{"compound": "InAs (F-43m) with N replacing 3.12% of the As atoms (5.6×10²⁰ cm⁻³)", "system": "ordered neutral dopants, r2SCAN+rVV10 lattice parameters of the pristine host, spin-orbit coupling neglected", "method": "HSE06 on r2SCAN geometries", "remark": "not checked against measurements", "host-band free-carrier density normalised to the dopant density": 0.00, "calculated intrinsic band gap of the host material [eV]": 0.385, "calculated energy gap between the highest occupied and lowest unoccupied bands of the doped cell on the k-point mesh [eV]": 0.110}
{"compound": "aqueous SiH2(GeH3)-GeH3 + HF2⁻ reaction (Si–Ge cleavage, SiGe cluster model)", "system": "with 1 more explicit water and 1 M etchant, adduct-forming associative path", "method": "PBE0-D3(BJ)/SMD//B3LYP-D4", "remark": "this method missed its lab check; with so few waters the separated reactants lie too high, so the etchant seems too reactive", "G_rel of the reactant complex (RC) at 25 °C, with the infinitely separated reactants set to zero [kJ/mol]": 32.2, "Gibbs free energy of the first transition state (Si-F bond formation) relative to the separated reactants at 25 °C [kJ/mol]": 71.8, "Gibbs free energy change for forming the intermediate adduct from the separated reactants at 25 °C [kJ/mol]": 58.3, "Gibbs energy change from the separated reactants to transition state 2 (Si–Ge bond scission accompanied by 2 hydrogen transfers) at 25 °C [kJ/mol]": 101.7, "Gibbs free energy change from the separated reactants to the product complex at 25 °C [kJ/mol]": -28.3}
{"compound": "ZrCl4 adsorbed on fluorinated wurtzite ZnO(0001), with 5.6 bridging F per nm²", "system": "coverage 0.92 per nm², reacted: split into ZrFCl3 (with F from the surface, on F and Zn) and Cl (on Zn), 1 Zr-Cl bond opened", "method": "r2SCAN+rVV10", "remark": "not checked against measurements; the slab has an unscreened polarization field; other products may be lower", "reactive chemisorption energy, gas-phase reference (negative = exothermic) [eV]": -3.09}
{"compound": "V2N (divanadium nitride)", "space_group": "P-31m", "system": "Cd interstitial defect", "method": "DFT (r2SCAN)", "remark": "not checked against measurements", "E_sol(Cd) vs. bulk Cd [eV]": 7.55}